Calculated properties

Formula  Case  Theory  Remark  Harmonic wavenumber [cm-1]
α-cristobalite SiO2(101) surface with 4.9 single silanol groups per nm²  band of the O-C stretch of CH3 bonded to O (mixed with the Hf-O stretch of O bonded to C and Hf; the higher in wavenumber of 2 such; one mode per cell) at the reacting site after the step O-Hf(OMe)3* + H2S → O-Hf(OMe)2(SH)* + MeOH (earlier: Hf(OMe)4 monomer binds at O-H and loses OMe as MeOH), 1.6 nm² cell  rev-vdW-DF2  such values missed their lab check in r2SCAN+rVV10; the product may have lower forms  1179